Calculated properties

Formula, Symmetry, System, Functional, Result
FeNi₂Zn, "I4/mmm, no. 139", -, DFT-r2SCAN, shear modulus of elasticity 79.2 GPa; Young's modulus of elasticity 208 GPa; ν 0.31; density ρ 8.65 g/cm3; bulk modulus B 182 GPa; elastic anisotropy index Aᵁ 1.6
SrCaMgSbAs, Cmc21, 121Sb Mössbauer spectrum, r2SCAN+rVV10, Sb Mössbauer shift δ (w.r.t. InSb) 1.51 mm/s; nuclear quadrupole coupling constant of antimony 4.93 mm/s; electric field gradient Vzz at Sb -11.2 ×10²¹ V/m²; electric field gradient asymmetry η at the antimony nucleus 0.92
YZr3C2S2, P3m1, -, DFT-r2SCAN, "ε″ (interband, 0.5 eV) 41; ε″ (interband, 0.75 eV) 16; ε″ (interband, 1 eV) 18; ε″ (interband, 1.25 eV) 18; ε″ (interband, 1.5 eV) 13; ε″ (interband, 2 eV) 7.9"
Mo₄P₃, "Pnma, no. 62", -, DFT-r2SCAN, 4d-projected local density of states at the Fermi level per eV per molybdenum atom 0.77; 3p-projected local density of states at the Fermi level per eV per phosphorus atom 0.082
Na₄(AsO₄)(OH), "Pnma, no. 62", -, DFT-r2SCAN, 1s orbital population per H atom (occupied states) 0.3; centroid of the occupied H 1s PDOS (E_VBM = 0) -4.17 eV; 4s orbital population per As atom (occupied states) 0.5; centroid of the occupied As 4s PDOS (E_VBM = 0) -7.37 eV; 4p orbital population per As atom (occupied states) 1.2; centroid of the occupied As 4p PDOS (E_VBM = 0) -3.88 eV
Ca₂Mn₂O₂SeS, "Cm, no. 8", -, DFT-r2SCAN, "hole effective mass at 3° from the normal to the bc plane 2.2 m₀; m* of holes at 3° from the c-axis 3.5 m₀; b-axis hole mass mh,b 4.9 m₀"
SrHg₃, "P6₃/mmc, no. 194", -, DFT-r2SCAN, wavelength of the reflectance dip 550 nm; dip reflectance 46 %
K₃Ag₂MgF₉, "P4/mmm, no. 123", -, DFT-r2SCAN, volume per atom 15.1 Å3/atom
SrLaAg₂, "Fm3̄m, no. 225", -, DFT-r2SCAN, volume per atom 28.2 Å3/atom
LiSO3F, C2/m, -, r2SCAN with spin–orbit coupling, energy separation of the spin-split valence bands 0.00 meV; α (VB spin splitting) 0.00 eV Å; conduction-band spin splitting Δc 0.00 meV; conduction-band spin-splitting coefficient α 0.00 eV Å
Cu₂ZnTe₃, "Cc, no. 9", -, r2SCAN+rVV10, 3d orbital population per Cu atom (occupied states) 9.7; normalized first moment of the occupied Cu 3d projected density of states about EF -2.64 eV; 3d orbital population per Zn atom (occupied states) 10; normalized first moment of the occupied Zn 3d projected density of states about EF -6.95 eV; 5s orbital population per Te atom (occupied states) 1.8; normalized first moment of the occupied Te 5s projected density of states about EF -11.25 eV
LaAgSe2, R-3m, -, r2SCAN+rVV10, ΔHf -1.45 eV per atom